* Ba3SrMg2As4 (Cm): r2SCAN theoretical density 4.435 g cm⁻³, mean nearest-neighbor separation 2.912 Å, lattice constant a 17.46 Å, unit-cell parameter b 4.571 Å, unit cell dimension c 7.957 Å, cell angle beta (conventional cell) 90.60 degrees
* ZnCs2F5 (P4/mmm, tetragonal): MACE-MPA-0 (machine-learned potential) volume per atom 25 A^3/atom